compound, space group, theory, remark, magnetic moment [μB/atom]
monoclinic LiHC₂O₂, "P2₁/c, #14", r2SCAN+rVV10, -, 0.00
rhombohedral Ca₂AsI, "R3̄m, #166", r2SCAN, -, 0.00
B19 TiPd, -, r2SCAN, the magnetic order is undecided, 0.00
Rh6Ga5, Immm, r2SCAN, -, 0.00
monoclinic In₃AsP₂, "Cc, #9", r2SCAN+rVV10, -, 0.00
Sr2BiRuO6, C2/m, r2SCAN, -, 0.00
HfSn2, P6222, r2SCAN, -, 0.00
B-phase vanadium(IV) oxide, -, r2SCANh, the magnetic order is undecided, 0.33
rhombohedral Sc₂CuS, "R3̄m, #166", r2SCAN, -, 0.00
rhombohedral ZnMnO₃, "R3̄, #148", r2SCAN+U, -, 0.60
Ba2AgO2Cl, R-3m, r2SCAN+rVV10, -, 0.00
hexagonal YPt₂In, "P6₃/mmc, #194", r2SCAN+rVV10, -, 0.00